Computed values

solution-phase equilibrium [Bi(NO3)(H2O)7]²⁺ ⇌ [Bi(NO3)(OH)(H2O)5]⁺ + H⁺ + H2O (solvent: water), ligand, in any protonation state: nitrate | ωB97M-V/C-PCM//B3LYP-D4 with no outer waters and a literature proton hydration energy (remark: the same calculation in ωB97M-V/SMD missed its lab check) | ionisation constant pKa at 25 °C -5.8
the aqueous equilibrium [Ag(C3H2O4)(H2O)2]⁻ ⇌ [Ag(C3H2O4)(OH)]²⁻ + H2O + H⁺, ligand, in any protonation state: malonate | ωB97M-V/SMD//B3LYP-D4 with no outer waters and a literature proton hydration energy (remark: this method missed its lab check; the method's mean absolute error on like measurements is 4.1 log units) | ionisation constant pKa at 25 °C 11.3 | standard Gibbs free energy of reaction at 25 °C 64.3 kJ mol⁻¹
equilibrium [As(C3H2O4)(OH)4]⁻ ⇌ [AsO2(C3H2O4)(OH)]²⁻ + H2O + H⁺ in aqueous solution, ligand, in any protonation state: malonate | r2SCAN-D4/SMD//B3LYP-D4 with 12 explicit outer waters (remark: the same calculation in ωB97M-V/SMD missed its lab check; the method's mean absolute error on like measurements is 2.6 log units) | ionisation constant pKa at 25 °C 6.4
solution equilibrium [Sc(SO4)(H2O)5]^+ + H2O <=> [Sc(SO4)(OH)(H2O)5] + H^+ (water as solvent), ligand, in any protonation state: sulfate | PBE0-D3(BJ)/SMD//B3LYP-D4 with no outer waters and a literature proton hydration energy (remark: the same calculation in ωB97M-V/SMD missed its lab check; the method's mean absolute error on like measurements is 4.1 log units) | ionisation constant pKa at 25 °C 7.6
acid dissociation [B(C6H5O2)(OH)2] ⇌ [B(C6H4O2)(OH)2]⁻ + H⁺ in water, ligand, in any protonation state: catecholate | ωB97M-V/SMD//B3LYP-D4 with 12 explicit outer waters plus a DLPNO-CCSD(T) correction found without them (remark: the same calculation in ωB97M-V/SMD missed its lab check; the method's mean absolute error on like measurements is 1.9 log units) | ionisation constant pKa at 25 °C 1.5
reaction [Cd(C4H4O6)(H2O)5] ⇌ [Cd(C4H4O6)(OH)(H2O)2]⁻ + 2 H2O + H⁺ in aqueous solution, ligand, in any protonation state: L-tartrate | PBE0-D3(BJ)/SMD//B3LYP-D4 with 12 explicit outer waters (remark: the same calculation in ωB97M-V/SMD missed its lab check; the method's mean absolute error on like measurements is 2.2 log units) | ionisation constant pKa at 25 °C 5.8
[Fe(C3H4N2)2(H2O)4]³⁺(aq) ⇌ [Fe(C3H4N2)2(OH)(H2O)3]²⁺(aq) + H⁺(aq), ligand, in any protonation state: pyrazole | r2SCAN-D4/SMD//B3LYP-D4 with no outer waters and a literature proton hydration energy (remark: the same calculation in ωB97M-V/SMD missed its lab check; the method's mean absolute error on like measurements is 4.0 log units) | ionisation constant pKa at 25 °C -5.9
acid dissociation [Sn(C6H6O7)(H2O)] ⇌ [Sn(C6H5O7)(H2O)]⁻ + H⁺ in water, ligand, in any protonation state: citrate | ωB97M-V/C-PCM//B3LYP-D4 with no outer waters and a literature proton hydration energy (remark: the same calculation in ωB97M-V/SMD missed its lab check) | ionisation constant pKa at 25 °C -1.2
[Au(C3H4N2)(H2O)3]³⁺(aq) ⇌ [Au(C3H4N2)(OH)(H2O)2]²⁺(aq) + H⁺(aq), ligand, in any protonation state: pyrazole | PBE0-D3(BJ)/SMD//B3LYP-D4 with no outer waters and a literature proton hydration energy (remark: the same calculation in ωB97M-V/SMD missed its lab check; the method's mean absolute error on like measurements is 4.1 log units) | ionisation constant pKa at 25 °C -15.9
acid dissociation [Te(HO2)(OH)3] ⇌ [TeO(HO2)(OH)2]⁻ + H⁺ in water, ligand, in any protonation state: peroxide | PBE0-D3(BJ)/SMD//B3LYP-D4 with no outer waters and a literature proton hydration energy (remark: the same calculation in ωB97M-V/SMD missed its lab check; the method's mean absolute error on like measurements is 4.1 log units) | ionisation constant pKa at 25 °C 8.4
[Au(C2H8N2)(H2O)2]³⁺(aq) ⇌ [Au(C2H8N2)(OH)(H2O)]²⁺(aq) + H⁺(aq), ligand, in any protonation state: ethylenediamine | r2SCAN-D4/SMD//B3LYP-D4 with 12 explicit outer waters (remark: the same calculation in ωB97M-V/SMD missed its lab check; the method's mean absolute error on like measurements is 2.6 log units) | ionisation constant pKa at 25 °C -2.6
[Bi(C2H8N2)(H2O)5]³⁺(aq) ⇌ [Bi(C2H8N2)(OH)(H2O)4]²⁺(aq) + H⁺(aq), ligand, in any protonation state: ethylenediamine | PBE0-D3(BJ)/SMD//B3LYP-D4 with 12 explicit outer waters (remark: the same calculation in ωB97M-V/SMD missed its lab check; the method's mean absolute error on like measurements is 2.2 log units) | ionisation constant pKa at 25 °C -0.5
solution-phase equilibrium [Fe(CH3N5)2(OH)2(H2O)2]⁺ ⇄ [Fe(CH2N5)(CH3N5)(OH)2(H2O)2] + H⁺ (solvent: water), ligand, in any protonation state: 5-aminotetrazolate | r2SCAN-D4/SMD//B3LYP-D4 with no outer waters and a literature proton hydration energy (remark: the same calculation in ωB97M-V/SMD missed its lab check; the method's mean absolute error on like measurements is 4.0 log units) | ionisation constant pKa at 25 °C 4.7